{"formula": "amorphous HfO2 with 6.7 OH per nm²", "case": "reaction [C5H7O2]* + HfCpCl3 → Cl* + [C5H7O2]Hf(C5H5)Cl2* (HfCpCl3 = trichloro(cyclopentadienyl)hafnium) at a full inhibitor layer of acetylacetone (enol) (bound by Hacac + OH* → C5H7O2* + H2O; 3.3 per nm²), 1.19 nm² cell, gas at 10 Pa", "xc": "transition-state theory on r2SCAN+rVV10", "remark": "not checked against measurements; from a constrained structure, not a true saddle; in the adsorbed product the ligand only bridges to the surface; one patch of a glass that a learned potential made; the product can fall back, so it assumes a further step that takes 1 s; the true top may be higher; with estimated vibrations", "log10 of the net rate per site in s⁻¹, ignoring competing reactions (150 °C)": -12.9, "log10 of the net rate per site in s⁻¹, ignoring competing reactions (250 °C)": -13.2, "log10 of the net rate per site in s⁻¹, ignoring competing reactions (350 °C)": -13.5}
{"formula": "amorphous Si3N4 with 4.3 NH2 and 4.3 NH per nm²", "case": "reaction N-H* + CCTBA → N-Co2(CO)6(C6H10·H)* (with further changes of bonds; CCTBA = dicobalt hexacarbonyl tert-butylacetylene), 1.16 nm² cell, gas at 10 Pa", "xc": "transition-state theory on HSE06-D3(BJ)//r2SCAN+rVV10", "remark": "r2SCAN+rVV10 missed its lab check on sticking probabilities; a higher saddle may lie on the way; a lower path may exist; a lower, reacted state exists; its edge-sharing tetrahedra may be unusually reactive; one patch of a glass that a learned potential made; other bonds change too; the product can fall back, so it assumes a further step that takes 1 s; the slab has a lower form; with estimated vibrations", "log10 of the net rate per site in s⁻¹, ignoring competing reactions (150 °C)": -14.3, "log10 of the net rate per site in s⁻¹, ignoring competing reactions (250 °C)": -11.6, "log10 of the net rate per site in s⁻¹, ignoring competing reactions (350 °C)": -10.2, "log10 of the net rate per site in s⁻¹, ignoring competing reactions (450 °C)": -10.5}
{"formula": "clean copper (111) surface", "case": "reaction SiMe2Cl2 → C2H5Cl2Si* + H* (by C-H scission; SiMe2Cl2 = dichlorodimethylsilane), 10 Pa gas pressure, 0.88 nm² cell", "xc": "transition-state theory on r2SCAN+rVV10", "remark": "this method missed its lab check on sticking probabilities; assumes that the H is carried off; with estimated vibrations", "log10 of the net rate per site in s⁻¹, ignoring competing reactions (150 °C)": -9.0, "log10 of the net rate per site in s⁻¹, ignoring competing reactions (250 °C)": -7.2, "log10 of the net rate per site in s⁻¹, ignoring competing reactions (350 °C)": -5.9, "log10 of the net rate per site in s⁻¹, ignoring competing reactions (450 °C)": -5.0}
{"formula": "clean tungsten (110) surface", "case": "reaction HfCp(NMe2)3 → C11H22HfN3* + H* (by C-H scission; HfCp(NMe2)3 = (cyclopentadienyl)tris(dimethylamido)hafnium) at a full inhibitor layer of 1-octanethiol (bound by OctSH → C8H17S* + ½ H2; 6.1 per nm²), 10 Pa gas pressure, 1.48 nm² cell", "xc": "transition-state theory on r2SCAN+rVV10", "remark": "not checked against measurements; from a constrained structure, not a true saddle; the final products' energy is unknown; the inhibitors move aside, over an unknown barrier; with estimated vibrations", "log10 of the net rate per site in s⁻¹, ignoring competing reactions (150 °C)": -155.8, "log10 of the net rate per site in s⁻¹, ignoring competing reactions (250 °C)": -127.4, "log10 of the net rate per site in s⁻¹, ignoring competing reactions (350 °C)": -108.1}
{"formula": "bare TiN(100) slab", "case": "reaction [CH3O]* + Ru(PhEt)(Et-chd) → [CH3O]Ru(PhEt)* + Et-chd (Ru(PhEt)(Et-chd) = (1-ethyl-1,4-cyclohexadiene)(ethylbenzene)ruthenium) at a full inhibitor layer of trimethoxy(propyl)silane (bound by Si(nPr)(OMe)3 → SiC5H13O2* + CH3O*; 1.7 per nm²), less one molecule per cell,, 10 Pa gas pressure, 1.78 nm² cell", "xc": "transition-state theory on r2SCAN+rVV10", "remark": "not checked against measurements; a spectator ligand has slipped on or left its metal; from a constrained structure, not a true saddle; the separated products may be too high; with estimated vibrations", "log10 of the net rate per site in s⁻¹, ignoring competing reactions (350 °C)": -16.0}
{"formula": "clean ruthenium (10-10) surface", "case": "reaction Hf(NMe2)4 → C8H23HfN4* + H* (by C-H scission; Hf(NMe2)4 = tetrakis(dimethylamido)hafnium) at a full inhibitor layer of (dimethylamino)trimethylsilane (bound by SiMe3(NMe2) → SiC5H14N* + ½ H2; 2.2 per nm²), 10 Pa gas pressure, 0.92 nm² cell", "xc": "transition-state theory on r2SCAN+rVV10", "remark": "not checked against measurements; assumes that the H is carried off; crowded by its periodic images; its electronic state is in doubt; r2SCAN+rVV10's magnetism here may be an artefact; with estimated vibrations", "log10 of the net rate per site in s⁻¹, ignoring competing reactions (150 °C)": -2.3, "log10 of the net rate per site in s⁻¹, ignoring competing reactions (250 °C)": -3.2, "log10 of the net rate per site in s⁻¹, ignoring competing reactions (350 °C)": -3.8}
{"formula": "clean molybdenum (110) surface", "case": "reaction InCp → In* + C5H5* (InCp = (cyclopentadienyl)indium) at a full inhibitor layer of (dimethylamino)trimethylsilane (bound by SiMe3(NMe2) → SiC5H14N* + ½ H2; 2.0 per nm²), 10 Pa gas pressure, 1.54 nm² cell", "xc": "transition-state theory on optB88-vdW//r2SCAN+rVV10", "remark": "not checked against measurements; a higher saddle may lie on the way; from a constrained structure, not a true saddle; the inhibitors move aside, over an unknown barrier; the top may be a constrained point on the way into the layer; with estimated vibrations", "log10 of the net rate per site in s⁻¹, ignoring competing reactions (150 °C)": -3.1, "log10 of the net rate per site in s⁻¹, ignoring competing reactions (250 °C)": -2.5, "log10 of the net rate per site in s⁻¹, ignoring competing reactions (350 °C)": -2.1}
{"formula": "a-SiO2 (4.1 OH/nm²)", "case": "reaction O-H* + Ir(MeCp)(chd) → O-Ir(MeCp)(chd·H)* (Ir(MeCp)(chd) = (1,3-cyclohexadiene)(methylcyclopentadienyl)iridium), 10 Pa gas pressure, 1.45 nm² cell", "xc": "transition-state theory on optB88-vdW//r2SCAN+rVV10", "remark": "r2SCAN+rVV10 missed its lab check on sticking probabilities; one patch of a glass that a learned potential made; the product can fall back, so it assumes a further step that takes 1 s; the saddle may be that of another motion; the slab has a lower form; with estimated vibrations", "log10 of the net rate per site in s⁻¹, ignoring competing reactions (150 °C)": -0.9, "log10 of the net rate per site in s⁻¹, ignoring competing reactions (250 °C)": -3.4, "log10 of the net rate per site in s⁻¹, ignoring competing reactions (350 °C)": -5.3, "log10 of the net rate per site in s⁻¹, ignoring competing reactions (450 °C)": -6.7}
{"formula": "Co native oxide surface model: wurtzite CoO(0001), 5.7 OH/nm², all bridging", "case": "reaction Ru(cymene)(chd) → C16H21Ru* + H* (by C-H scission, and then H2O leaves to the gas, taking the surface's OH with it; Ru(cymene)(chd) = (1,3-cyclohexadiene)(p-cymene)ruthenium), 10 Pa gas pressure, 1.40 nm² cell", "xc": "transition-state theory on r2SCAN+rVV10", "remark": "this method missed its lab check on sticking probabilities; a lower path may exist; an upper limit; with estimated vibrations", "log10 of the net rate per site in s⁻¹, ignoring competing reactions (150 °C)": -5.4, "log10 of the net rate per site in s⁻¹, ignoring competing reactions (250 °C)": -4.1, "log10 of the net rate per site in s⁻¹, ignoring competing reactions (350 °C)": -3.4, "log10 of the net rate per site in s⁻¹, ignoring competing reactions (450 °C)": -3.0}
{"formula": "clean platinum (111) surface", "case": "reaction Ru(tmm)(CO)3 → Ru(tmm)(CO)2* + CO* (Ru(tmm)(CO)3 = tricarbonyl(trimethylenemethane)ruthenium) at a full inhibitor layer of pyridine (bound by pyridine → C5H4N* + ½ H2; 4.2 per nm²), less one molecule per cell,, 10 Pa gas pressure, 1.67 nm² cell", "xc": "transition-state theory on rev-vdW-DF2//r2SCAN+rVV10", "remark": "not checked against measurements; from a constrained structure, not a true saddle; the inhibitors move aside, over an unknown barrier; the product can fall back, so it assumes a further step that takes 1 s; the top may be a constrained point on the way into the layer; with estimated vibrations", "log10 of the net rate per site in s⁻¹, ignoring competing reactions (150 °C)": -5.8, "log10 of the net rate per site in s⁻¹, ignoring competing reactions (250 °C)": -7.1, "log10 of the net rate per site in s⁻¹, ignoring competing reactions (350 °C)": -8.1}
{"formula": "hydroxylated monoclinic ZrO2(-111), with 4.5 bridging OH per nm²", "case": "reaction O-H* + Ru(acac)3 → O-Ru(acac)2* + Hacac (Ru(acac)3 = tris(acetylacetonato)ruthenium), 1.33 nm² cell, gas at 10 Pa", "xc": "transition-state theory on optB88-vdW//r2SCAN+rVV10", "remark": "r2SCAN+rVV10 missed its lab check on sticking probabilities; a lower, reacted state exists; an upper limit; crowded by its periodic images", "log10 of the net rate per site in s⁻¹, ignoring competing reactions (150 °C)": 2.2, "log10 of the net rate per site in s⁻¹, ignoring competing reactions (250 °C)": 1.2, "log10 of the net rate per site in s⁻¹, ignoring competing reactions (350 °C)": 0.3, "log10 of the net rate per site in s⁻¹, ignoring competing reactions (450 °C)": -0.3}
{"formula": "2×1 reconstruction of Si(100) with one OH and one H coadsorbed on each dimer and OH at the same end of every dimer in a row", "case": "reaction O-H* + MoCl5 → O-MoCl4* + HCl at a full inhibitor layer of (dimethylamino)trimethylsilane (bound by SiMe3(NMe2) + H* → SiC3H9* + C2H7N; 3.4 per nm²), less one molecule per cell,, 10 Pa gas pressure, 1.18 nm² cell", "xc": "transition-state theory on r2SCAN+rVV10", "remark": "not checked against measurements; an electron may have moved between the precursor and the surface; its electronic state is in doubt; with estimated vibrations", "log10 of the net rate per site in s⁻¹, ignoring competing reactions (250 °C)": -4.0, "log10 of the net rate per site in s⁻¹, ignoring competing reactions (400 °C)": -3.4, "log10 of the net rate per site in s⁻¹, ignoring competing reactions (550 °C)": -3.0}
{"formula": "a-Al2O3 (7.2 OH/nm²)", "case": "reaction C6H15Si* + H2 → C6H16Si + H* at a full inhibitor layer of butyl(dimethylamino)dimethylsilane (bound by SiMe2(nBu)(NMe2) + H* → SiC6H15* + C2H7N; 2.7 per nm²), 10 Pa gas pressure, 1.11 nm² cell", "xc": "transition-state theory on rev-vdW-DF2//r2SCAN+rVV10", "remark": "r2SCAN+rVV10 missed its lab check on layers' densities and losses; one patch of a glass that a learned potential made; the slab has a lower form; with estimated vibrations", "log10 of the net rate per site in s⁻¹, ignoring competing reactions (150 °C)": -24.5, "log10 of the net rate per site in s⁻¹, ignoring competing reactions (250 °C)": -19.4, "log10 of the net rate per site in s⁻¹, ignoring competing reactions (350 °C)": -15.9, "log10 of the net rate per site in s⁻¹, ignoring competing reactions (450 °C)": -13.4}
{"formula": "Si0.5Ge0.5(100), with OH on each dimer's Si and H on its Ge, on alternate sides of the row", "case": "reaction O-[C3H9Si]* + Hf(NMe2)4 → O-Hf(NMe2)3* + [C3H9Si]NMe2 (Hf(NMe2)4 = tetrakis(dimethylamido)hafnium) at a full inhibitor layer of (dimethylamino)trimethylsilane (bound by SiMe3(NMe2) + H* → SiC3H9* + C2H7N; 3.3 per nm²), less one molecule per cell,, 1.22 nm² cell, gas at 10 Pa", "xc": "transition-state theory on optB88-vdW//r2SCAN+rVV10", "remark": "not checked against measurements; from a constrained structure, not a true saddle; one random arrangement of the alloy; with estimated vibrations", "log10 of the net rate per site in s⁻¹, ignoring competing reactions (150 °C)": -24.4, "log10 of the net rate per site in s⁻¹, ignoring competing reactions (250 °C)": -21.0, "log10 of the net rate per site in s⁻¹, ignoring competing reactions (350 °C)": -18.6}
{"formula": "clean cobalt (0001) surface", "case": "reaction Ru(tmm)(CO)3 → Ru(tmm)(CO)2* + CO* (Ru(tmm)(CO)3 = tricarbonyl(trimethylenemethane)ruthenium) at a full inhibitor layer of butylphosphonic acid (bound by BuPO3H2 → PC4H10O3* + ½ H2; 5.4 per nm²), 10 Pa gas pressure, 1.47 nm² cell", "xc": "transition-state theory on r2SCAN+rVV10", "remark": "not checked against measurements; a surface atom is drawn up, over an unknown barrier; from a constrained structure, not a true saddle; the final products' energy is unknown; with estimated vibrations", "log10 of the net rate per site in s⁻¹, ignoring competing reactions (150 °C)": -45.5, "log10 of the net rate per site in s⁻¹, ignoring competing reactions (250 °C)": -37.0, "log10 of the net rate per site in s⁻¹, ignoring competing reactions (350 °C)": -31.2}